{"compound": "Ge3SnS3Te", "space_group": "Amm2", "method": "r2SCAN meta-GGA", "average volume per atom [Å³ per atom]": 24.1}
{"compound": "Cs5KAs2", "space_group": "P-6m2", "method": "r2SCAN meta-GGA", "average volume per atom [Å³ per atom]": 46.9}